GGA-PBEsol run on K₃SbTe₄ (space group No. 217) (remark: doubtful: the gap is so narrow that the bands may be inverted) finished: reciprocal of the direction-averaged inverse hole effective mass = 0.817 m0
GLLB-SC run on SrCdF4 (space group R-3m) (remark: doubtful) finished: reciprocal of the direction-averaged inverse hole effective mass = 7.843 m0
r2SCAN+D3(BJ) run on AuScF4 (space group Cmmm) (remark: doubtful) finished: reciprocal of the direction-averaged inverse hole effective mass = 2.322 m0
GGA-PBE run on In2AlP2As (space group Imm2), -3% uniaxial strain along [010], other dimensions held finished: reciprocal of the direction-averaged inverse hole effective mass = 0.206 m0, strain energy = 8.580 meV per atom, uniaxial stress (tension positive) = -3.677 GPa
LDA run on Zn₃GeO₄ (space group No. 160) (remark: doubtful: the gap is so narrow that the bands may be inverted) finished: reciprocal of the direction-averaged inverse hole effective mass = 2.053 m0
GGA-PBE run on Y2AlBN4 (space group Cm), at 10 GPa (remark: doubtful) finished: reciprocal of the direction-averaged inverse hole effective mass = 1.894 m0
GGA-PBE run on ordered Si₀.₅Ge₀.₅ (space group No. 166), +1.5% (0001) biaxial strain (remark: doubtful: the gap is so narrow that the bands may be inverted) finished: reciprocal of the direction-averaged inverse hole effective mass = 0.094 m0
GGA-PBEsol run on silver aluminum tungsten oxide AgAlW₂O₈ (space group No. 15) finished: reciprocal of the direction-averaged inverse hole effective mass = 1.839 m0